Computed values

orthorhombic manganese phosphide, (101)-oriented surface, slab: large by r2SCAN meta-GGA -> r²SCAN adsorption energy of C 3.92 eV, r²SCAN adsorption energy of O 0.50 eV, carbon adsorption energy minus oxygen adsorption energy with the r2SCAN meta-GGA functional 3.41 eV
RuPd [#129], (001)-oriented surface by the study of adsorption in the RPA (on RPBE's orbitals and structures) -> RPA energy of atop CO relative to its most stable non-atop site 0.15 eV, RPA energy of H at the top site relative to its most stable non-top site 0.72 eV
Mg13Ti3O14 [Pm-3m] by r2SCAN meta-GGA -> density 3.77 g cm⁻³, E_compound − E_competing phases 113 meV atom⁻¹, cohesive energy per atom 5.20 eV/atom
CdZnF4 [I41/a] by r2SCAN meta-GGA -> density 5.68 g cm⁻³, E_compound − E_competing phases 22 meV atom⁻¹, cohesive energy per atom 3.53 eV/atom